Computed values

Task: estimate the PET-MAD-S 1.6+D3(BJ) (machine-learned potential) result for a Sb(S) center in 1T-titanium disulfide (1 in 18).
Answer: substitutional energy 2.34 eV

Q: What does DFT-HSE06 give for a Sb(Ge) center in Cu2GeSSe2 (Cm) (1 in 5)?
A: The substitutional energy is 0.53 eV.

Q: What does DFT-PBEsol give for Al substituting for Cd (site 2 of 6) in CdO (P3m1) (1 in 24)?
A: The substitutional energy is -4.70 eV.

Task: estimate the rVV10 result for a Hg(Zn) center in beta-zinc oxalate (1 in 6).
Answer: substitutional energy 2.77 eV